Calculated properties

Formula  Space group  Theory  V/N [Å³/atom]
Ba4YAsO8  Cmmm  HSE06 hybrid DFT  16.0